First-principles data

Formula & Space group & Theory & Calculated Eg (direct) [eV] \\
\hline
Mg2BeS3 & Cc & DFT-PBEsol & 3.417 \\